Computed values

hexagonal Bi₂Zr₆Sb (P6̄2m, hexagonal) by DFT (r2SCAN) => field gradient Vzz (Bi) 9.62 ×10²¹ V/m², field gradient's asymmetry (Bi) 0.00, quadrupole coupling size (Bi) 98.2 MHz, highest NQR line (Bi) 16.4 MHz, field gradient Vzz (Sb) -9.14 ×10²¹ V/m², field gradient's asymmetry (Sb) 0.00
tetragonal Ni₉CrV₂ (P4/mmm, tetragonal) by DFT (r2SCAN) => field gradient Vzz (V) 0.00 ×10²¹ V/m², field gradient Vzz (Cr) -1.20 ×10²¹ V/m², field gradient's asymmetry (Cr) 0.00, quadrupole coupling size (Cr) 4.37 MHz, highest NQR line (Cr) 2.18 MHz
La2Rh2In (P4/mbm) by DFT (r2SCAN) => field gradient Vzz (La) -7.56 ×10²¹ V/m², field gradient's asymmetry (La) 0.76, quadrupole coupling size (La) 37.7 MHz, highest NQR line (La) 7.57 MHz, field gradient Vzz (Rh) 9.34 ×10²¹ V/m², field gradient's asymmetry (Rh) 0.39
cubic Ga₆Pd₇Zr₄ (Im3̄m, cubic) by DFT (r2SCAN) => field gradient Vzz (Zr) 13.9 ×10²¹ V/m², field gradient's asymmetry (Zr) 0.00, quadrupole coupling size (Zr) 59.3 MHz, highest NQR line (Zr) 17.8 MHz, field gradient Vzz (Ga) 2.21 ×10²¹ V/m², field gradient's asymmetry (Ga) 0.00
tetragonal Mg₅La₄Ba (P4/mmm, tetragonal) by DFT (r2SCAN) => field gradient Vzz (Ba) -9.26 ×10²¹ V/m², field gradient's asymmetry (Ba) 0.00, quadrupole coupling size (Ba) 52.8 MHz, highest NQR line (Ba) 26.4 MHz
Ag3Au4In2 (C2/m) by DFT (r2SCAN) => field gradient Vzz (In) 0.53 ×10²¹ V/m², field gradient's asymmetry (In) 0.98, quadrupole coupling size (In) 9.86 MHz, highest NQR line (In) 1.51 MHz
orthorhombic AlGa₃IrCa (Pmma, orthorhombic) by DFT (r2SCAN) => field gradient Vzz (Ca) -2.59 ×10²¹ V/m², field gradient's asymmetry (Ca) 0.78, quadrupole coupling size (Ca) 2.55 MHz, highest NQR line (Ca) 0.512 MHz, field gradient Vzz (Al) -7.21 ×10²¹ V/m², field gradient's asymmetry (Al) 0.14
rhombohedral Hg₄MgSc₂Li (R3̄m, rhombohedral) by DFT (r2SCAN) => field gradient Vzz (Li) -0.01 ×10²¹ V/m², field gradient Vzz (Sc) 0.09 ×10²¹ V/m², field gradient's asymmetry (Sc) 0.00, quadrupole coupling size (Sc) 0.461 MHz, highest NQR line (Sc) 0.099 MHz, field gradient Vzz (Mg) 0.08 ×10²¹ V/m²
orthorhombic In₂Pd₃La (Pnma, orthorhombic) by DFT (r2SCAN) => field gradient Vzz (La) 3.47 ×10²¹ V/m², field gradient's asymmetry (La) 0.71, quadrupole coupling size (La) 17.3 MHz, highest NQR line (La) 3.51 MHz
rhombohedral Al₂InRbCl₈ (R3̄, rhombohedral) by r²SCAN+rVV10 => field gradient Vzz (Rb) -3.02 ×10²¹ V/m², field gradient's asymmetry (Rb) 0.00, quadrupole coupling size (Rb) 9.75 MHz, highest NQR line (Rb) 4.87 MHz, field gradient Vzz (In) 0.47 ×10²¹ V/m², field gradient's asymmetry (In) 0.00
hexagonal Ga₂MnSc₆ (P6̄2m, hexagonal) by DFT (r2SCAN) => field gradient Vzz (Mn) 4.73 ×10²¹ V/m², field gradient's asymmetry (Mn) 0.00, quadrupole coupling size (Mn) 37.7 MHz, highest NQR line (Mn) 11.3 MHz, field gradient Vzz (Ga) 10.7 ×10²¹ V/m², field gradient's asymmetry (Ga) 0.00
FePt2Sn4 (R-3m) by DFT (r2SCAN) => field gradient Vzz (Fe) -5.28 ×10²¹ V/m², field gradient's asymmetry (Fe) 0.43